The reaction Mo(cht)(CO)2* + H2 → Mo(cht)(CO)2(H2) (which leaves the surface) on a-Ta2O5 (4.7 OH nm⁻²) bearing Mo(cht)(CO)2* from Mo(cht)(CO)3 → Mo(cht)(CO)2* + CO (surface cell area 1.27 nm²) was studied in r2SCAN+rVV10 (remark: not checked against measurements; one patch of a glass that a learned potential made; the slab has a lower form), where its energy barrier with respect to the adsorbed state equals 0.85 eV, its ΔETS (vs. separated reactants) equals 0.71 eV, its reaction energy with the products still adsorbed, referenced to the separated reactants equals 0.38 eV, its ΔEr for non-interacting reactants going to non-interacting products equals 1.58 eV and its energy of desorption of the volatile product equals 1.20 eV. The reaction C2H5S2* → C2H5S* + S* at a full inhibitor layer of 1,2-ethanedithiol (bound by ethanedithiol → C2H5S2* + ½ H2; 6.1 per nm²) on bare (111) face of copper (surface cell area 1.48 nm²) was studied in optB88-vdW//r2SCAN+rVV10 (remark: r2SCAN+rVV10 missed its lab check on layers' densities and losses; a surface atom is also pulled from its site), where its ΔE‡ equals 0.99 eV. Within rev-vdW-DF2//r2SCAN+rVV10, the reaction F* + HfCp(NMe2)3 → NMe2* + Hf(C5H5)F(NMe2)2 (HfCp(NMe2)3 = (cyclopentadienyl)tris(dimethylamido)hafnium) on a-HfO2 (F coverage: 6.7 nm⁻²) (surface cell area 1.19 nm²) (remark: r2SCAN+rVV10 missed its lab check on barriers; one patch of a glass that a learned potential made; the saddle may be that of another motion; the slab has a lower form) is found to have an energy barrier with respect to the adsorbed state of 0.81 eV and a ΔETS (vs. separated reactants) of -0.95 eV. The reaction O-H* + Mn(EtCp)2 → O-Mn(EtCp)* + EtCpH (Mn(EtCp)2 = bis(ethylcyclopentadienyl)manganese) on a-SiO2 with a surface OH coverage of 4.1 per nm² (surface cell area 1.45 nm²) was studied in optB88-vdW//r2SCAN+rVV10 (remark: r2SCAN+rVV10 missed its lab check on barriers; includes a change of spin, on which the methods differ by about 1 eV; one patch of a glass that a learned potential made; the slab has a lower form), where its energy barrier with respect to the adsorbed state equals 1.52 eV. Within r2SCAN+rVV10, the reaction Si-H* + Hf(NEtMe)4 → Si-Hf(NEtMe)3* + HNEtMe (Hf(NEtMe)4 = tetrakis(ethylmethylamido)hafnium) on Si(110), with one H on each top Si atom (1.25 nm² cell) (remark: this method missed its lab check on barriers; a higher saddle may lie on the way; crowded by its periodic images) is found to have an energy barrier with respect to the adsorbed state of 0.72 eV. Within HSE06-D3(BJ)//r2SCAN+rVV10, the reaction O-H* + HfCp2Me2 → O-Hf(C5H5)2Me* + CH4 (HfCp2Me2 = bis(cyclopentadienyl)dimethylhafnium) on wurtzite CoO(0001) with 5.7 bridging OH per nm² (a model of native cobalt oxide) (surface cell area 1.40 nm²) (remark: r2SCAN+rVV10 missed its lab check on barriers; an approximate top, which may be no true saddle; the saddle covers only part of the step) is found to have an energy barrier with respect to the adsorbed state of 0.51 eV and a ΔETS (vs. separated reactants) of -0.36 eV. Within r2SCAN+rVV10, the reaction Mo(PhEt)2 → Mo(PhEt)* + PhEt (Mo(PhEt)2 = bis(ethylbenzene)molybdenum) on β-Si3N4(0001) with 6.0 OH/nm² and 6.0 NH/nm² (surface cell area 1.50 nm²) (remark: this method missed its lab check on barriers; a higher saddle may lie on the way; a lower path may exist; the slab has a lower form) is found to have an energy barrier with respect to the adsorbed state of 2.20 eV and a ΔETS (vs. separated reactants) of 1.27 eV. The reaction C5H13O2Si* + H* → C3H8 + C2H6O2Si* at a full inhibitor layer of trimethoxy(propyl)silane (bound by Si(nPr)(OMe)3 + H* → SiC5H13O2* + CH4O; 2.0 per nm²) on amorphous WO3 with 4.1 OH per nm² (a model of tungsten's native oxide) (1.46 nm² cell) was studied in rev-vdW-DF2//r2SCAN+rVV10 (remark: r2SCAN+rVV10 missed its lab check on layers' densities and losses; a higher saddle may lie on the way; a lower path may exist; one patch of a glass that a learned potential made), where its ΔE‡ equals 2.06 eV. The reaction Ru(tmm)(CO)3 → C7H5O3Ru* + H* (by C-H scission; Ru(tmm)(CO)3 = tricarbonyl(trimethylenemethane)ruthenium) on 1 ML H(fcc)/Ru(0001) (surface cell area 1.01 nm²) was studied in rev-vdW-DF2//r2SCAN+rVV10 (remark: r2SCAN+rVV10 missed its lab check on barriers), where its energy barrier with respect to the adsorbed state equals 1.96 eV and its ΔETS (vs. separated reactants) equals 1.55 eV. Within optB88-vdW//r2SCAN+rVV10, the reaction RuCpEt(CO)2 → RuC9H10O2* (in which its C bonds to the surface's N; RuCpEt(CO)2 = dicarbonyl(cyclopentadienyl)(ethyl)ruthenium) on bare TiN(100) slab (surface cell area 1.16 nm²) (remark: r2SCAN+rVV10 missed its lab check on barriers; the saddle may be that of another motion) is found to have an energy barrier with respect to the adsorbed state of 0.83 eV and a ΔETS (vs. separated reactants) of -0.69 eV. Within RPBE//r2SCAN+rVV10, the reaction MoO2Cl2 → MoOCl2* + O* on NiSi(010) (bare, space group Pnma, shortest axis b) (surface cell area 1.13 nm²) (remark: r2SCAN+rVV10 missed its lab check on barriers; a structure isn't fully relaxed; includes a rearrangement of the surface; other bonds change too; the adsorbed molecule has a nearly broken bond; the slab has a lower form) is found to have an energy barrier with respect to the adsorbed state of 1.59 eV. Within r2SCAN+rVV10, the reaction O-H* + Ru(PhEt)(Et-chd) → O-Ru(PhEt)(Et-chd·H)* (Ru(PhEt)(Et-chd) = (1-ethyl-1,4-cyclohexadiene)(ethylbenzene)ruthenium) on amorphous InGaZnO4 with 6.9 OH per nm² (1.16 nm² cell) (remark: this method missed its lab check on barriers; a lower path may exist; crowded by its periodic images; one patch of a glass that a learned potential made; the slab has a lower form) is found to have an energy barrier with respect to the adsorbed state of 1.11 eV and a ΔETS (vs. separated reactants) of -0.15 eV. Within optB88-vdW//r2SCAN+rVV10, the reaction Ru(dmbd)(CO)3 → RuC9H10O3* (in which the surface's O-H bond parts; Ru(dmbd)(CO)3 = tricarbonyl(2,3-dimethylbutadiene)ruthenium) on wurtzite ZnO(0001) surface hydroxylated with 5.6 OH/nm² at bridging sites (surface cell area 1.08 nm²) (remark: r2SCAN+rVV10 missed its lab check on barriers; a lower, reacted state exists; the polar slab has an unscreened field) is found to have an energy barrier with respect to the adsorbed state of 0.57 eV. The reaction HfCp2Me2 → HfC6H8* + C5H5* + CH3* (in which further bonds part too; HfCp2Me2 = bis(cyclopentadienyl)dimethylhafnium) on bare (110) face of molybdenum (surface cell area 1.12 nm²) was studied in optB88-vdW//r2SCAN+rVV10 (remark: r2SCAN+rVV10 missed its lab check on barriers; a higher saddle may lie on the way; other bonds change too; the adsorbed molecule has a nearly broken bond; the saddle covers only part of the step), where its energy barrier with respect to the adsorbed state equals 0.17 eV. The reaction Ru(acac)2* + H2 → RuH(acac)* + Hacac on amorphous MoO3 with 4.1 OH per nm² (a model of molybdenum's native oxide), carrying the product of O-H* + Ru(acac)3 → O-Ru(acac)2* + Hacac (1.46 nm² cell) was studied in HSE06-D3(BJ)//r2SCAN+rVV10 (remark: not checked against measurements; one patch of a glass that a learned potential made; the precursor's own reaction is doubtful), where its energy barrier with respect to the adsorbed state equals 1.48 eV, its ΔETS (vs. separated reactants) equals 1.38 eV, its reaction energy with the products still adsorbed, referenced to the separated reactants equals -0.16 eV, its ΔEr for non-interacting reactants going to non-interacting products equals 1.76 eV and its energy of desorption of the volatile product equals 1.92 eV. The reaction MoCl5 → MoCl4* + Cl* at a full inhibitor layer of butylphosphonic acid (bound by BuPO3H2 → PC4H10O3* + ½ H2; 5.2 per nm²) on bare cubic-phase TaN(100) with a distortion (surface cell area 1.54 nm²) was studied in optB88-vdW//r2SCAN+rVV10 (remark: not checked against measurements; a structure isn't fully relaxed; from a constrained structure, not a true saddle; its electronic state is in doubt; the adsorbed precursor is ionized, so this holds only at about one per cell; the ideal slab's distortion is peculiar to this cell), where its energy barrier with respect to the adsorbed state equals 5.67 eV. Within rev-vdW-DF2//r2SCAN+rVV10, the reaction C6H6N* + NH3 → aniline + NH2* at a full inhibitor layer of aniline (bound by aniline → C6H6N* + ½ H2; 2.7 per nm²) on bare W(110) (1.48 nm² cell) (remark: r2SCAN+rVV10 missed its lab check on layers' densities and losses; includes a rearrangement of the surface) is found to have an energy barrier with respect to the adsorbed state of 0.68 eV. The reaction C5H4N* + H2 → pyridine + H* at a full inhibitor layer of pyridine (bound by pyridine → C5H4N* + ½ H2; 4.2 per nm²) on bare Pt(111) (1.67 nm² cell) was studied in optB88-vdW//r2SCAN+rVV10 (remark: r2SCAN+rVV10 missed its lab check on layers' densities and losses), where its energy barrier with respect to the adsorbed state equals 0.55 eV, its ΔETS (vs. separated reactants) equals 0.49 eV, its maximum barrier from a local minimum on the reaction path equals 0.52 eV, its reaction energy with the products still adsorbed, referenced to the separated reactants equals -0.29 eV, its ΔEr for non-interacting reactants going to non-interacting products equals 0.75 eV and its reaction energy between isolated reactants and isolated products, surface annealed equals 0.67 eV. The reaction Mo(cht)(CO)2* + H2 → Mo(cht)(CO)2(H2) (which leaves the surface) on Cu2O(100) with 5.6 bridging OH per nm² (a model of copper's native oxide), carrying the product of Mo(cht)(CO)3 → Mo(cht)(CO)2* + CO (surface cell area 1.43 nm²) was studied in HSE06-D3(BJ)//r2SCAN+rVV10 (remark: not checked against measurements; the reference surface relaxed to a lower form), where its energy barrier with respect to the adsorbed state equals 0.90 eV, its ΔETS (vs. separated reactants) equals 0.78 eV, its reaction energy with the products still adsorbed, referenced to the separated reactants equals 0.25 eV, its ΔEr for non-interacting reactants going to non-interacting products equals 1.17 eV and its energy of desorption of the volatile product equals 0.93 eV. Within HSE06-D3(BJ)//r2SCAN+rVV10, the reaction Mo(CO)3(cht·H)* + H2 → Mo(CO)2(cht·H)(H2)* + CO on product state of O-H* + Mo(cht)(CO)3 → O-Mo(CO)3(cht·H)* on amorphous TiO2 with 4.1 OH per nm² (surface cell area 1.46 nm²) (remark: not checked against measurements; a lower path may exist; one patch of a glass that a learned potential made; the ligand could probably leave far faster unaided) is found to have an energy barrier with respect to the adsorbed state of 0.89 eV and a ΔETS (vs. separated reactants) of 0.76 eV. The reaction Mo(NtBu)2(NMe2)2 → C12H29MoN4* + H* (by C-H scission; Mo(NtBu)2(NMe2)2 = bis(tert-butylimido)bis(dimethylamido)molybdenum) on bare (0001) face of cobalt (surface cell area 1.47 nm²) was studied in r2SCAN+rVV10 (remark: this method missed its lab check on barriers), where its energy barrier with respect to the adsorbed state equals 0.69 eV and its ΔETS (vs. separated reactants) equals -2.15 eV. The reaction Ru(EtCp)2 → C14H17Ru* + H* (by C-H scission; Ru(EtCp)2 = bis(ethylcyclopentadienyl)ruthenium) on bare Rh(111) (0.99 nm² cell) was studied in r2SCAN+rVV10 (remark: this method missed its lab check on barriers; a higher saddle may lie on the way; crowded by its periodic images; r2SCAN+rVV10's magnetism here may be an artefact; the adsorbed molecule has a nearly broken bond), where its energy barrier with respect to the adsorbed state equals 0.78 eV. The reaction C3H9OSi* + H* → C3H10OSi at a full inhibitor layer of (dimethylamino)trimethylsilane (bound by SiMe3(NMe2) + H* → SiC3H9* + C2H7N; 2.5 per nm²) on disordered RuO2 on Ru(0001) with an OH density of 3.8 nm⁻² (ruthenium native-oxide model) (surface cell area 1.57 nm²) was studied in rev-vdW-DF2//r2SCAN+rVV10 (remark: r2SCAN+rVV10 missed its lab check on layers' densities and losses; its electronic state is in doubt; one patch of a glass that a learned potential made), where its ΔE‡ equals 0.61 eV, its E_rxn, adsorbed final state equals 0.22 eV, its reaction energy to the separated products equals 1.59 eV and its energy of desorption of the volatile product equals 1.38 eV. The reaction O-H* + MoCl5 → O-MoCl4* + HCl on hydroxylated rutile SnO2(110), with 4.7 terminal OH and 4.7 bridging OH per nm² (surface cell area 1.29 nm²) was studied in HSE06-D3(BJ)//r2SCAN+rVV10 (remark: r2SCAN+rVV10 missed its lab check on barriers; includes a surface proton's move; other bonds change too; sensitive to the slab's thickness; the saddle may be that of another motion), where its energy barrier with respect to the adsorbed state equals 0.79 eV. The reaction Mo(cht)(CO)2* + H2 → Mo(cht)(CO)2(H2) (which leaves the surface) on AlN(0001), with NH2 on three in four of the top Al atoms and NH3 on the rest, carrying the product of Mo(cht)(CO)3 → Mo(cht)(CO)2* + CO (1.00 nm² cell) was studied in r2SCAN+rVV10 (remark: not checked against measurements; a higher saddle may lie on the way; an unconfirmed saddle; the polar slab has an unscreened field), where its energy barrier with respect to the adsorbed state equals 0.67 eV and its ΔETS (vs. separated reactants) equals 0.58 eV. Within r2SCAN+rVV10, the reaction O-H* + Ru(EtCp)2 → O-Ru(EtCp)* + EtCpH (Ru(EtCp)2 = bis(ethylcyclopentadienyl)ruthenium) on hydroxylated hexagonal La2O3(0001), with 10.0 OH per nm² (1.20 nm² cell) (remark: this method missed its lab check on barriers; the slab has a lower form; the surface has many forms, and lower ones may exist) is found to have an energy barrier with respect to the adsorbed state of 2.30 eV and a ΔETS (vs. separated reactants) of 1.30 eV. Within optB88-vdW//r2SCAN+rVV10, the reaction acetone → acetone* (bound by its C and its O, with one of the surface's OH pulled off it and onto the C in the product's settled form) on a-Al2O3 with a surface OH coverage of 7.2 per nm² (surface cell area 1.11 nm²) (remark: r2SCAN+rVV10 missed its lab check on barriers; a lower path may exist; includes a surface proton's move; one patch of a glass that a learned potential made; the slab has a lower form) is found to have an energy barrier with respect to the adsorbed state of 1.13 eV. Within r2SCAN+rVV10, the reaction C4H9S* → C4H8 + SH* at a full inhibitor layer of butanethiol (bound by BuSH → C4H9S* + H*; 3.6 per nm²) on clean (111) face of CoSi2 exposing a Si-Co-Si triple layer (surface cell area 1.10 nm²) (remark: this method missed its lab check on layers' densities and losses; a higher saddle may lie on the way; a structure isn't fully relaxed) is found to have a ΔE‡ of 1.59 eV. The reaction Ru(tmm)(CO)3 → C7H5O3Ru* + H* (by C-H scission; Ru(tmm)(CO)3 = tricarbonyl(trimethylenemethane)ruthenium) on bare Ta(110) (1.23 nm² cell) was studied in optB88-vdW//r2SCAN+rVV10 (remark: r2SCAN+rVV10 missed its lab check on barriers; the adsorbed molecule has a nearly broken bond), where its energy barrier with respect to the adsorbed state equals 0.64 eV. The reaction MoOCl3* + H2 → MoHCl3(OH)* on hydroxylated monoclinic ZrO2(-111), with 4.5 bridging OH per nm², carrying the product of O-H* + MoOCl4 → O-MoOCl3* + HCl (1.33 nm² cell) was studied in HSE06-D3(BJ)//r2SCAN+rVV10 (remark: not checked against measurements), where its energy barrier with respect to the adsorbed state equals 1.93 eV, its ΔETS (vs. separated reactants) equals 1.73 eV and its reaction energy with the products still adsorbed, referenced to the separated reactants equals 0.36 eV. The reaction N-H* + RuCp2 → N-Ru(C5H5)* + CpH (RuCp2 = bis(cyclopentadienyl)ruthenium) on a-Si2N2O surface with 1.7 NH2 nm⁻², 3.4 OH nm⁻² and 3.4 NH nm⁻² (surface cell area 1.18 nm²) was studied in rev-vdW-DF2//r2SCAN+rVV10 (remark: r2SCAN+rVV10 missed its lab check on barriers; its edge-sharing tetrahedra may be unusually reactive; one patch of a glass that a learned potential made; the slab has a lower form), where its energy barrier with respect to the adsorbed state equals 2.29 eV and its ΔETS (vs. separated reactants) equals 1.61 eV.